Within transition-state theory on rev-vdW-DF2//r2SCAN+rVV10, the etch step (*O)3Si(OH) + H2O(g) → (*O)2Si(OH)2 + *OH (H2O breaking the Si-O back bond) on hydroxylated α-cristobalite SiO₂(101) with 4.9 single silanols per nm² (in-plane supercell area: 1.63 nm2) (remark: r2SCAN+rVV10 missed its lab check on barriers) is found to have a log10 of the rate of crossing the barrier in s⁻¹ (from the gas at 1 Torr, per free site, 25 °C) of -14.3, a log10 of the rate of crossing the barrier in s⁻¹ (from the gas at 1 Torr, per free site, 250 °C) of -7.5, a log10 of the rate of crossing the barrier in s⁻¹ (from the gas at 1 Torr, per free site, 600 °C) of -3.8, a log10 of the rate constant of crossing the barrier in s⁻¹ (from the adsorbed state, 25 °C) of -13.7, a log10 of the rate constant of crossing the barrier in s⁻¹ (from the adsorbed state, 250 °C) of -2.6 and a log10 of the rate constant of crossing the barrier in s⁻¹ (from the adsorbed state, 600 °C) of 3.3.
Within transition-state theory on rev-vdW-DF2//r2SCAN+rVV10, the reaction Si2H6(g) → Si2H5* + H* (dissociative adsorption) at the two atoms of one dimer (bare Ge and bare Ge) on clean Ge(001)-2×1 with +1.5% in-plane biaxial strain (2.64 nm² simulation cell) (remark: r2SCAN+rVV10 missed its lab check on barriers) is found to have a log10 of the rate of crossing the barrier in s⁻¹ (from the gas at 1 Torr, per free site, 300 °C) of 0.3, a log10 of the rate of crossing the barrier in s⁻¹ (from the gas at 1 Torr, per free site, 400 °C) of 0.5, a log10 of the rate of crossing the barrier in s⁻¹ (from the gas at 1 Torr, per free site, 500 °C) of 0.7, a log10 of the rate constant of crossing the barrier in s⁻¹ (from the adsorbed state, 300 °C) of 7.6, a log10 of the rate constant of crossing the barrier in s⁻¹ (from the adsorbed state, 400 °C) of 8.3 and a log10 of the rate constant of crossing the barrier in s⁻¹ (from the adsorbed state, 500 °C) of 8.8.
Within transition-state theory on r2SCAN+rVV10, the reaction SiHCl3(g) → SiHCl2* + Cl* (dissociative adsorption) at two neighbouring top atoms (bare Si and bare Si) on H-terminated Si(111) except at the reaction site (1.15 nm² simulation cell) (remark: this method missed its lab check on barriers) is found to have a log10 of the rate of crossing the barrier in s⁻¹ (from the gas at 1 Torr, per free site, 400 °C) of 0.8, a log10 of the rate of crossing the barrier in s⁻¹ (from the gas at 1 Torr, per free site, 600 °C) of 1.0, a log10 of the rate of crossing the barrier in s⁻¹ (from the gas at 1 Torr, per free site, 800 °C) of 1.2, a log10 of the rate of crossing the barrier in s⁻¹ (from the gas at 1 Torr, per free site, 1000 °C) of 1.3, a log10 of the rate constant of crossing the barrier in s⁻¹ (from the adsorbed state, 400 °C) of 9.6 and a log10 of the rate constant of crossing the barrier in s⁻¹ (from the adsorbed state, 600 °C) of 10.1.
Within transition-state theory on RPBE//r2SCAN+rVV10, the reaction Si3H8(g) + H* → SiH3* + Si2H6(g) (exchange with a surface group; the molecule's Si atom gives one of its own H atoms to the leaving group, and takes the surface's) at a surface Si atom on H-covered Si(001)-2×1, with one Ge atom just under the site (2.36 nm² simulation cell) (remark: not checked against measurements; a higher saddle may lie on the way; a lower path may exist) is found to have a log10 of the rate of crossing the barrier in s⁻¹ (from the gas at 1 Torr, per free site, 400 °C) of -14.2, a log10 of the rate of crossing the barrier in s⁻¹ (from the gas at 1 Torr, per free site, 600 °C) of -10.6, a log10 of the rate of crossing the barrier in s⁻¹ (from the gas at 1 Torr, per free site, 800 °C) of -8.4 and a log10 of the rate of crossing the barrier in s⁻¹ (from the gas at 1 Torr, per free site, 1000 °C) of -6.8.
The reaction N-AlMe2* + NH3 → N-AlMe(NH2)* + CH4 (co-reactant's ligand exchange; following N-H* + AlMe3 → N-AlMe2* + CH4; the grafted Al is bonded to one N and two NH2 of the surface) on β-Si3N4(0001) with 6.0 NH2 and 6.0 NH per nm² (1.50 nm² cell) was studied in transition-state theory on ωB97M-V//r2SCAN+rVV10 (remark: r2SCAN+rVV10 missed its lab check on barriers), where its log10 of the rate of crossing the barrier in s⁻¹ (from the gas at 1 Torr, per free site, 100 °C) equals -17.0, its log10 of the rate of crossing the barrier in s⁻¹ (from the gas at 1 Torr, per free site, 200 °C) equals -13.0, its log10 of the rate of crossing the barrier in s⁻¹ (from the gas at 1 Torr, per free site, 300 °C) equals -10.3, its log10 of the rate of crossing the barrier in s⁻¹ (from the gas at 1 Torr, per free site, 400 °C) equals -8.4, its log10 of the rate constant of crossing the barrier in s⁻¹ (from the adsorbed state, 100 °C) equals -11.1 and its log10 of the rate constant of crossing the barrier in s⁻¹ (from the adsorbed state, 200 °C) equals -6.2.
Within transition-state theory on ωB97M-V//r2SCAN+rVV10, the reaction H2S(g) → SH* + H* (dissociative adsorption; SH goes to the Ga atom and H to the As atom) at a threefold atom at the trench's edge and the dimer atom that it bears (bare Ga and bare As) on adsorbate-free GaAs(001)-β2(2×4) (2.55 nm² simulation cell) (remark: r2SCAN+rVV10 missed its lab check on barriers) is found to have a log10 of the rate of crossing the barrier in s⁻¹ (from the gas at 1 Torr, per free site, 400 °C) of 0.5, a log10 of the rate of crossing the barrier in s⁻¹ (from the gas at 1 Torr, per free site, 550 °C) of 0.9, a log10 of the rate of crossing the barrier in s⁻¹ (from the gas at 1 Torr, per free site, 700 °C) of 1.2, a log10 of the rate constant of crossing the barrier in s⁻¹ (from the adsorbed state, 400 °C) of 6.1, a log10 of the rate constant of crossing the barrier in s⁻¹ (from the adsorbed state, 550 °C) of 7.3 and a log10 of the rate constant of crossing the barrier in s⁻¹ (from the adsorbed state, 700 °C) of 8.2.
Within transition-state theory on r2SCAN+rVV10, the ligand transfer F* + SiCl2(CH3)2 → Cl* + SiFCl(CH3)2, which hands Cl to a top Zn atom (originally bonded to 5 F) on ZnF₂ surface with (110) orientation (in-plane supercell area: 1.65 nm2) (remark: this method missed its lab check on barriers) is found to have a log10 of the rate of crossing the barrier in s⁻¹ (from the gas at 1 Torr, per free site, 250 °C) of 2.0, a log10 of the rate of crossing the barrier in s⁻¹ (from the gas at 1 Torr, per free site, 350 °C) of 1.7, a log10 of the rate constant of crossing the barrier in s⁻¹ (from the adsorbed state, 150 °C) of 1.3, a log10 of the rate constant of crossing the barrier in s⁻¹ (from the adsorbed state, 250 °C) of 3.3 and a log10 of the rate constant of crossing the barrier in s⁻¹ (from the adsorbed state, 350 °C) of 4.7.
Within transition-state theory on ωB97M-V//r2SCAN+rVV10, the ligand transfer F* + Hhfac → hfac* + HF, which hands hfac to a top Zr atom (originally bonded to 5 F and 3 O) on fluorine-terminated m-ZrO₂(1̄11) with a F surface density of 18.0 nm⁻² (in-plane supercell area: 1.33 nm2) (remark: r2SCAN+rVV10 missed its lab check on barriers; a lower path may exist; the starting site has a lower form; the surface is metastable, as it has a lower form) is found to have a log10 of the rate of crossing the barrier in s⁻¹ (from the gas at 1 Torr, per free site, 150 °C) of -5.3, a log10 of the rate of crossing the barrier in s⁻¹ (from the gas at 1 Torr, per free site, 250 °C) of -4.4, a log10 of the rate of crossing the barrier in s⁻¹ (from the gas at 1 Torr, per free site, 350 °C) of -3.7, a log10 of the rate constant of crossing the barrier in s⁻¹ (from the adsorbed state, 150 °C) of -0.4, a log10 of the rate constant of crossing the barrier in s⁻¹ (from the adsorbed state, 250 °C) of 2.1 and a log10 of the rate constant of crossing the barrier in s⁻¹ (from the adsorbed state, 350 °C) of 3.8.
The ligand transfer O* + SOCl2 → O-SOCl* + Cl*, which hands Cl to a top In atom (originally bonded to 5 O) on bare bixbyite In2O3(111) (1.78 nm² cell) was studied in transition-state theory on rev-vdW-DF2//r2SCAN+rVV10 (remark: not checked against measurements; the barrier may be largely the molecule's release from another site; the ligand ends on another atom), where its log10 of the rate of crossing the barrier in s⁻¹ (from the gas at 1 Torr, per free site, 150 °C) equals 3.0, its log10 of the rate of crossing the barrier in s⁻¹ (from the gas at 1 Torr, per free site, 250 °C) equals 2.6, its log10 of the rate of crossing the barrier in s⁻¹ (from the gas at 1 Torr, per free site, 350 °C) equals 2.4, its log10 of the rate constant of crossing the barrier in s⁻¹ (from the adsorbed state, 150 °C) equals 5.9, its log10 of the rate constant of crossing the barrier in s⁻¹ (from the adsorbed state, 250 °C) equals 7.2 and its log10 of the rate constant of crossing the barrier in s⁻¹ (from the adsorbed state, 350 °C) equals 8.2.